Simulation summary

r2SCAN predicts that ZnMo2O7 [P21] (remark: signs depend on the cell's orientation) has a piezoelectric charge constant (d34) of 1.1 pC/N and a piezoelectric charge constant (d36) of 3.6 pC/N.
r2SCAN predicts that AgHfSi2O7 [C2] has a cv at 298 K of 0.416 J/(g K).